r2SCAN meta-GGA gives LiYPtPb (space group F-43m) a mass density of 10.54 g/cm3, a mean nearest-neighbour distance of 2.943 Å, a cell parameter a of 6.796 Å and an average nearest-neighbor distance at the 8-coordinate Pb site of 2.943 Å.
MEAM (force field) gives Ti3Co (space group Immm) (remark: doubtful: it relaxed to a cell whose proportions differ from the given one's by over 8%; without LO-TO splitting) a top zone-centre optical mode of 320 cm⁻¹.
r2SCAN+rVV10 predicts that MgGeSe2 (space group P63mc) has an electron effective mass of 0.35 m_e.
WC gives Ca6Al2C (space group C2/m) (keeping the Ca6Al2O lattice) a calculated Eg of 0.00 eV.
DFT (PBEsol) predicts that Y6PdPtAg4 (space group I4/mmm) has a cell volume per atom of 22.2 Å³ per atom.
HSEsol predicts that ordered PbZnSe1.5Te0.5 (space group Cm) has a cell volume per atom of 28.0 Å³ per atom.
DFT-LDA predicts that PbSi7C2Ge6 (space group Imm2) has a DOS within ~0.4 eV of EF of 0.225 states/eV per atom.
DFT (PBEsol) predicts that KCdSb (space group P63/mmc) has a heat of formation of -0.36 eV/atom.